Computed values

Q: What does r2SCAN+rVV10 give for a shorted capacitor of wurtzite Al0.75Y0.25N (0001) between B-ended ZrB2(0001) electrodes (8 cation planes thick, ordered alloy with zigzag chains of the rarer cation, AlB2-type ZrB2 strained to fit the film, abrupt single-domain model, at the interface that the polarization points away from) (remark: not checked against measurements; the electrode is strained by up to 5.6%)?
A: The density of atomic contacts across the interface between film-side N and electrode-side B is 10.7 per nm², the d_min(N_film–B_electrode) is 1.56 Å, the interatomic distance averaged over N(film)···B(electrode) contacts is 1.57 Å, the density of atomic contacts across the interface between film-side Y and electrode-side B is 16.1 per nm², the d_min(Y_film–B_electrode) is 2.70 Å and the interatomic distance averaged over Y(film)···B(electrode) contacts is 2.85 Å.